{"formula": "FeIr5", "sg": "P2/m", "xc": "r²SCAN", "n(Fe 3d) per atom summed over filled states": 6.5, "barycentre of the filled part of the Fe 3d band referenced to the Fermi energy [eV]": -3.56, "n(Ir 5d) per atom summed over filled states": 7.9, "barycentre of the filled part of the Ir 5d band referenced to the Fermi energy [eV]": -3.78}
{"formula": "V3Cl8", "sg": "C2/m", "xc": "r2SCAN+U+rVV10", "magnetic moment per atom [Bohr magnetons per atom]": 0.6}
{"formula": "RbPbRhCl₆", "sg": "P312, no. 149", "xc": "r2SCAN+rVV10", "mean Bader atomic volume of rubidium [Å3]": 28.6, "mean Bader atomic volume of lead [Å3]": 25.1, "mean Bader atomic volume of rhodium [Å3]": 13.3, "mean Bader atomic volume of chlorine [Å3]": 32.4}
{"formula": "YRhBN", "sg": "P4/nmm, no. 129", "xc": "r²SCAN", "interband ε_2 at 3 eV": 10, "interband ε_2 at 5 eV": 6.6}